Computed values

[DFT-r2SCAN] PbHg₄S₅ (Imm2) (remark: without LO-TO splitting): maximum zone-center phonon frequency (no LO-TO splitting) = 267 cm⁻¹
[DFT-r2SCAN] LaIrZn (P-6m2) (remark: without LO-TO splitting): maximum zone-center phonon frequency (no LO-TO splitting) = 215 cm⁻¹
[PET-MAD-S 1.6 (machine-learned potential)] Pd6AgAu3Sn2 (Cm) (remark: without LO-TO splitting): maximum zone-center phonon frequency (no LO-TO splitting) = 178 cm⁻¹
[DFT-r2SCAN] NaAg₃HfSe₄ (P-43m) (remark: without LO-TO splitting): maximum zone-center phonon frequency (no LO-TO splitting) = 237 cm⁻¹
[DFT-PBEsol] stannite Cu₂ZnSiTe₄, ε_[110] = +1.5%, uniaxial (remark: without LO-TO splitting): maximum zone-center phonon frequency (no LO-TO splitting) = 341 cm⁻¹
[DFT-PBEsol] LaPd₃Au₂ (P6/mmm) (remark: without LO-TO splitting): maximum zone-center phonon frequency (no LO-TO splitting) = 246 cm⁻¹
[DFT (LDA)] CdSiN₂ (I-42d), at a pressure of 10 GPa (remark: without LO-TO splitting): maximum zone-center phonon frequency (no LO-TO splitting) = 959 cm⁻¹
[DFT-r2SCAN] MgHgZnSe₃ (P3m1), -2% isotropic strain within the (11-20) plane (remark: without LO-TO splitting): maximum zone-center phonon frequency (no LO-TO splitting) = 303 cm⁻¹